Calculated properties

ThOsH6 (R-3m), +1% biaxial strain in the (10-10) plane by HSE12 => calculated minimum vertical band gap 4.080 eV
cubic intermetallic W6PtAl (No. 200) by PET-MAD-S 1.6 (machine-learned potential) => formation energy -0.06 eV per atom
rhombohedral strontium platinum selenide Sr2PtSe (No. 166), lattice fixed to that of Ba2PtSe by PBEsol => calculated minimum vertical band gap 1.194 eV
cubic titanium palladium platinum germanide Ti4PdPt3Ge4 (No. 215) by rev-vdW-DF2 => cell volume per atom 17.8 Å³/atom
InGa5As5Sb (P3m1) by PBEsol => isotropic shear modulus μ (Hill approximation) 34.38 GPa, polycrystalline Young's modulus (Hill) 87.03 GPa, second-order elastic constant C11 109.6 GPa, second-order elastic constant C12 42.41 GPa, second-order elastic constant C13 29.40 GPa, second-order elastic constant C33 135.7 GPa
AlLaPt (P4/nmm) by r2SCAN => cell volume per atom 22.2 Å³/atom
CsClF (I4/mmm) by r2SCAN => lowest zone-centre optic mode frequency (negative when imaginary) 33.79 cm^-1
cubic intermetallic Zr6InZn (No. 200) by PBEsol => bulk modulus B 107 GPa
tetragonal intermetallic MgV2Ga4 (No. 139) by PET-OMAD-S (machine-learned potential) => cell volume per atom 15.2 Å³/atom
rhombohedral Al2 In3 P2 Sb3 (No. 160) by PBEsol => second-order elastic constant C44 21.50 GPa, νH 0.301, empirically predicted hardness HV 3.560 GPa, aggregate compressional wave velocity VP 4.149 km s⁻¹, transverse elastic wave velocity in the polycrystal 2.213 km s⁻¹, θD from elastic constants 241.0 K
CsRbLi3I5 (Cm) by evGW0@r2SCAN => calculated minimum vertical band gap 6.168 eV
cubic intermetallic ZrTaV4 (No. 216) by mBEEF => cell volume per atom 15.4 Å³/atom